Cu2 Ti5 W1 in I4/mmm, #139 was studied in DFT-PBEsol, where its computed bandgap energy equals 0.0 eV.